Calculated properties

We ran r²SCAN on Hf4 Ir1 Pd1 [P4/mcc] and found that its formation enthalpy is -0.59 eV per atom. When Al2 Sc1 Ti2 [P4/mbm] is calculated with r²SCAN, the formation enthalpy is -0.32 eV per atom. We ran r²SCAN on Ru2Rh5Pt2 [P-1] and found that its formation enthalpy is -0.01 eV per atom. We ran r²SCAN on Al4 Au3 Pu2 Si2 [Cmmm] and found that its formation enthalpy is -0.63 eV per atom.